## SnGe9Si6 (P3m1), +1% uniaxial strain along [0001], other dimensions held
PET-MAD-S 1.6 (machine-learned potential) results
energy relative to the unstrained structure: 1.209 meV per atom
axial stress under uniaxial loading (tensile positive): 1.594 GPa

## WMoCuAl5 (P4/mmm)
revTPSS results
remark: doubtful
DOS within ~0.2 eV of E_F: 0.123 states/eV per atom

## La2NiAl8 (P4/mmm)
MACE-MPA-0 (machine-learned potential) results
frequency of the lowest Γ-point optical mode (negative values denote imaginary frequencies): 62.83 cm⁻¹

## Li3PS4 (I-42m), (110) biaxial strain, ε = +0.75%
PBE results
length of lattice vector a: 5.585 Å
c-axis length: 10.27 Å
mass density: 1.867 g cm⁻³
average nearest-neighbour interatomic distance: 2.216 Å
shortest Li nearest-neighbour distance: 2.419 Å
longest Li bond length in the first coordination shell: 2.575 Å

## GaTiO3 (Pm-3m)
r2SCAN results
ΔH_f: -2.0 eV per atom

## InB2As3 (P-3m1), P = 4.5 GPa
PBE+D3(BJ) results
calculated band gap E_g: 0.0 eV

## ZrO2 (P42/nmc), -1.5% biaxial strain in the (001) plane
r2SCAN results
calculated minimum direct energy gap: 4.874 eV
lab value: ZrO2 (tetragonal, P42/nmc): smallest direct gap = 5.87 eV (film, nanostructure, 5 nm layers in Al2O3 nanolaminate, Al2O3 absorption subtracted, optical transmission and reflection)

## ZnSnSeTe (P-6m2)
rev-vdW-DF2 results
ΔH_f: -0.2 eV per atom

## ordered Sn0.25Ge0.75 (P-4m2), +2% (100) biaxial strain, out-of-plane dimension fixed
PBE results
calculated band gap E_g: 0.0 eV

## InAl3O6 (R32), -1% biaxial strain in the (0001) plane
PBEsol results
length of lattice vector a: 4.910 Å
c-axis length: 26.96 Å
mass density: 5.165 g cm⁻³
average nearest-neighbour interatomic distance: 1.883 Å
shortest In nearest-neighbour distance: 2.069 Å
longest In bond length in the first coordination shell: 2.228 Å

## Cs2MgS2O6 (R-3m)
MACE-MPA-0+D3(BJ) (machine-learned potential) results
ΔH_f: -2.0 eV per atom

## GeHf2O6 (C222), P = 1 GPa
PBE results
remark: doubtful
hole effective mass (harmonic mean over directions): 2.840 mₑ

## 6H-SiC, (11-20) biaxial strain, ε = -1.2%
Tersoff (force field) results
energy relative to the unstrained structure: 5.174 meV per atom
direction-averaged in-plane stress σ_ip (positive for tension): -6.784 GPa

## RuCuAl2 (P4mm)
revTPSS results
DOS within ~0.4 eV of E_F: 0.320 states/eV per atom

## ordered In0.2Ga0.8P (Imm2), +3% uniaxial deformation along [100]
PBE results
longest P bond length in the first coordination shell: 2.561 Å
average transverse strain: -0.659 %

## SrPbHf2O6 (Pmm2)
HSE06@PBE results
calculated band gap E_g: 4.8 eV